Computed values

- clean TiN (100) facet, reaction MoO2(acac)2 → C10H13MoO6* + H* (by C-H scission, on the surface's metal atoms; MoO2(acac)2 = bis(acetylacetonato)dioxomolybdenum) at a full inhibitor layer of butanethiol (bound by BuSH → C4H9S* + ½ H2; 5.6 per nm²), 10 Pa gas pressure, 1.78 nm² cell: transition-state theory on r²SCAN+rVV10 (remark: not checked against measurements; from a constrained structure, not a true saddle; its electronic state is in doubt; the reference layer relaxed to a lower form; with estimated vibrations) Arrhenius Ea of the reaction from the adsorbed state at 250 °C 3.93 eV, log10 of the prefactor of the reaction from the adsorbed state in s⁻¹ at 250 °C 9.0, common logarithm of the forward reaction rate coefficient (per second, from the adsorbed state) at 250 °C -28.8
- bare Ru(0001) surface, reaction Ru(acac)3 → C15H20O6Ru* + H* (by C-H scission; Ru(acac)3 = tris(acetylacetonato)ruthenium) at a full inhibitor layer of acetic acid (bound by AcOH → C2H3O2* + ½ H2; 7.6 per nm²), 10 Pa gas pressure, 1.57 nm² cell: transition-state theory on optB88-vdW//r²SCAN+rVV10 (remark: not checked against measurements; a higher saddle may lie on the way; a product has no bond to the surface, and might desorb; assumes that the H is carried off; the inhibitors move aside, over an unknown barrier; with estimated vibrations) common logarithm of the net per-site reaction rate in s⁻¹ at 150 °C, competition from other reactions ignored -28.0, common logarithm of the net per-site reaction rate in s⁻¹ at 250 °C, competition from other reactions ignored -24.0, common logarithm of the net per-site reaction rate in s⁻¹ at 350 °C, competition from other reactions ignored -21.2
- bare Cu(111) surface, reaction Hf(NMe2)4 → C8H23HfN4* + H* (by C-H scission; Hf(NMe2)4 = tetrakis(dimethylamido)hafnium) at a full inhibitor layer of isopropanol (bound by iPrOH → C3H7O* + ½ H2; 3.4 per nm²), slab cell with a surface area of 1.48 nm²: r²SCAN+rVV10 Bader atomic charge of the Cu atom taking part in the reaction, at the transition state 0.09 e, Bader atomic charge of the C atom taking part in the reaction, at the transition state 0.51 e, Bader atomic charge of the H atom taking part in the reaction, at the transition state -0.24 e
- amorphous SiO2 with 4.1 OH/nm², reaction O-[C3H9Si]* + Ru(EtCp)(NC4H4) → O-Ru(NC4H4)* + [C3H9Si]EtCp (Ru(EtCp)(NC4H4) = (ethylcyclopentadienyl)(pyrrolyl)ruthenium) at a full inhibitor layer of (dimethylamino)trimethylsilane (bound by SiMe3(NMe2) + H* → SiC3H9* + C2H7N; 2.8 per nm²), 10 Pa gas pressure, 1.45 nm² cell: transition-state theory on HSE06-D3(BJ)//r²SCAN+rVV10 (remark: not checked against measurements; from a constrained structure, not a true saddle; one patch of a glass that a learned potential made; the slab has a lower form; with estimated vibrations) common logarithm of the forward reaction rate coefficient (per second, from the adsorbed state) at 250 °C -34.3
- amorphous HfO2 with 6.7 OH per nm², reaction O-H* + Hf(OiPr)4 → O-Hf(OiPr)3* + iPrOH (Hf(OiPr)4 = tetraisopropoxohafnium) at a full inhibitor layer of aniline (bound by aniline + OH* → C6H6N* + H2O; 4.2 per nm²), less one molecule per cell,, 1.19 nm² cell: HSE06-D3(BJ)//r²SCAN+rVV10 (remark: not checked against measurements; from a constrained structure, not a true saddle; one patch of a glass that a learned potential made; the true top may be higher) apparent barrier (transition state vs. separated reactants) -0.07 eV, shift of the transition-state energy by the inhibitor, inhibited less uninhibited surface, each at its best site 2.64 eV
- bare W(110), reaction Hf(NMe2)4 → C8H23HfN4* + H* (by C-H scission; Hf(NMe2)4 = tetrakis(dimethylamido)hafnium) at a full inhibitor layer of butylsilane (bound by SiH3(nBu) → SiC4H11* + ½ H2; 4.7 per nm²), 1.48 nm² cell, gas at 10 Pa: transition-state theory on optB88-vdW//r²SCAN+rVV10 (remark: not checked against measurements; a product has no bond to the surface, and might desorb; assumes that the H is carried off; with estimated vibrations) common logarithm of the net per-site reaction rate in s⁻¹ at 150 °C, competition from other reactions ignored -27.9, common logarithm of the net per-site reaction rate in s⁻¹ at 250 °C, competition from other reactions ignored -23.9, common logarithm of the net per-site reaction rate in s⁻¹ at 350 °C, competition from other reactions ignored -21.1